{"formula": "spinel cadmium aluminate", "sg": "Fd-3m", "xc": "PBEsol", "energy relative to the Cmcm phase [meV atom⁻¹]": -83.50}
{"formula": "tetragonal strontium zirconium oxide", "sg": "I4/mcm", "xc": "MACE-MPA-0 (machine-learned potential)", "energy relative to the Cmcm phase [meV atom⁻¹]": 4.18}